First-principles data

| Formula | Case | Theory | Remark | Result |
|---|---|---|---|---|
| elementary step Al(N(CH3)2)Cl2* → Cl* + Al(N(CH3)2)Cl* on the Al termination of Ni2Al3(10-11) | - | r²SCAN+rVV10//rev-vdW-DF2 | the same calculation in rev-vdW-DF2 missed its lab check | activation energy from the adsorbed reactant 0.41 eV; energy of the activated complex relative to the reactant in the gas phase -2.62 eV |
| BH3(ads) → BH2(ads) + H(ads) on Me-amd-precovered (3.1 nm⁻²) Ru(0001) | 1.59 nm² cell, Me-amd: N,N'-dimethylacetamidinate | r²SCAN+rVV10//rev-vdW-DF2 | the same calculation in rev-vdW-DF2 missed its lab check on clean surfaces' barriers | activation energy from the adsorbed reactant 0.18 eV; reverse reaction barrier with respect to separately adsorbed products 0.20 eV |
| reaction SiH3N(CH3)2* → N(CH3)2* + SiH3* on Co/Si-terminated CoSi(100) precovered with 3.2 Me-amd per nm² | 1.56 nm² cell, Me-amd: N,N'-dimethylacetamidinate | r²SCAN+rVV10//rev-vdW-DF2 | the same calculation in rev-vdW-DF2 missed its lab check on clean surfaces' barriers; it may split as it lands; the layer has a lower arrangement that the search missed; the energy of spin polarization is rev-vdW-DF2's; only an estimate, as no saddle converged; the slab's lower magnetic state isn't used | activation energy from the adsorbed reactant 2.04 eV |
| the reaction CH3CHC* → CH2CHC* + H* on Ir(100) | - | RPBE//rev-vdW-DF2 | - | activation energy from the adsorbed reactant 0.83 eV |
| dissociation of adsorbed CH2C(C)CC into adsorbed CHC(C)CC and H on the Al/Ru-terminated RuAl(110) surface | - | rev-vdW-DF2 | this method missed its lab check | activation energy from the adsorbed reactant 1.05 eV |
| the reaction Mo(N(CH3)2)4(NH3)* → Mo(N(CH3)2)3(NH3)* + N(CH3)2* on Mo/N-terminated β-Mo2N(001) | - | RPBE//rev-vdW-DF2 | only an estimate, as no saddle converged | activation energy from the adsorbed reactant 0.31 eV |
| reaction Rh(EtCp)(chd)* → Rh(EtCp)* + chd* on Rh(211) precovered with 1.1 (EtCp) per nm² | 1.78 nm² cell, chd: 1,3-cyclohexadiene | r²SCAN+rVV10//rev-vdW-DF2 | the same calculation in rev-vdW-DF2 missed its lab check on clean surfaces' barriers; an adsorbate's ring lies on the surface, and has nearly left its metal; DFT didn't follow the whole path; the slab's lower magnetic state isn't used | activation energy from the adsorbed reactant 0.27 eV |
| reaction SiCl4* → SiCl3* + Cl* on Si-terminated tetragonal MoSi2(112) precovered with 3.6 (Cp) per nm² | 1.65 nm² cell | rev-vdW-DF2 | this method missed its lab check on clean surfaces' barriers; the barrier may be too high, as the path starts above the reactants' lowest state; the layer rearranges into a higher form than its reference, and a lower one may exist; the search may have missed a lower arrangement of the layer; the saddle is mainly another motion than the bond's breaking | activation energy from the adsorbed reactant 2.73 eV; energy of the activated complex relative to the reactant in the gas phase 2.36 eV |
| H loss from SiHCl3* to give SiCl3* and H* on the Si-terminated (110) facet of Mo3Si already carrying 7.4 Br adatoms per nm² | 1.35 nm² cell | RPBE//rev-vdW-DF2 | the layer rearranges into a higher form than its reference, and a lower one may exist; DFT didn't follow the whole path; the reactant is unbound in this method, so this means little | activation energy from the adsorbed reactant 2.47 eV |
| on-surface decomposition of Al(N(CH3)2)3F* to Al(N(CH3)2)3* and F* on D0₂₃ ZrAl3(110) with Al termination | - | rev-vdW-DF2 | this method missed its lab check | activation energy from the adsorbed reactant 0.54 eV |
| surface reaction CH2NH2* → CH2* + NH2* on θ-phase CuAl2(101) (Al/Cu termination) | - | r²SCAN+rVV10//rev-vdW-DF2 | the same calculation in rev-vdW-DF2 missed its lab check | activation energy from the adsorbed reactant 1.34 eV |
| the reaction Si3H8* → SiH3SiHSiH3* + H* on Si-terminated C54-TiSi2(111) precovered with 4.4 CH3CH(CH3)O per nm² | 1.36 nm² cell | optB88-vdW//rev-vdW-DF2 | the same calculation in rev-vdW-DF2 missed its lab check on clean surfaces' barriers; the surface itself rearranges; the layer rearranges into a lower form than its reference; an adsorbed state may be short-lived; it may split as it lands; the layer has a lower arrangement that the search missed; counts from the reactant's rearranged layer; the top may be too high, as its layer is in a higher form than the reactant's; the search may have missed a lower arrangement of the layer | activation energy from the adsorbed reactant 2.22 eV |
| the reaction CH3CH2CH* → CH3CH2C* + H* on Si/Ti-terminated Ti5Si3(0001) | - | r²SCAN+rVV10//rev-vdW-DF2 | the same calculation in rev-vdW-DF2 missed its lab check; run without spin, with rev-vdW-DF2's change with spin added; the program warned about an electronic state | activation energy from the adsorbed reactant 0.49 eV |
| reaction Pt(CH3)2(CO)2* → Pt(CH3)(CO)2* + CH3* on Si-terminated PtSi(011) (axes b < a < c) precovered with 5.7 I per nm² | 1.58 nm² cell | optB88-vdW//rev-vdW-DF2 | the same calculation in rev-vdW-DF2 missed its lab check on clean surfaces' barriers; the surface itself rearranges; the layer rearranges into a higher form than its reference, and a lower one may exist | activation energy from the adsorbed reactant 1.80 eV; energy of the activated complex relative to the reactant in the gas phase 1.21 eV |
| H-elimination step cyclo[CH2CH2CHCHCH2CHCHCH]* → cyclo[CCHCH2CH2CHCHCH2CH]* + H* on an Pt(111) slab | - | r²SCAN+rVV10//rev-vdW-DF2 | the same calculation in rev-vdW-DF2 missed its lab check | activation energy from the adsorbed reactant 0.60 eV |
| bond-breaking step CH3OH* → CH3O* + H* on iodine-precovered molybdenum (110), 6.2 I nm⁻² | 1.12 nm² cell | r²SCAN+rVV10//rev-vdW-DF2 | the same calculation in rev-vdW-DF2 missed its lab check on clean surfaces' barriers | activation energy from the adsorbed reactant 0.39 eV; reverse reaction barrier with respect to separately adsorbed products 1.89 eV; transition-state energy relative to that on the clean surface, both referenced to the gas phase 0.50 eV |